Simulation summary

Within rMS-RPBEl, AlB2-type yttrium diboride is found to have an electronic DOS in a window of about ±0.4 eV centered on the Fermi energy of 0.316 states/eV per atom.
Fr2NaBiH2F4 (#139) was studied in PET-MAD-S 1.6 (machine-learned potential), where its E_f equals -1.9 eV per atom.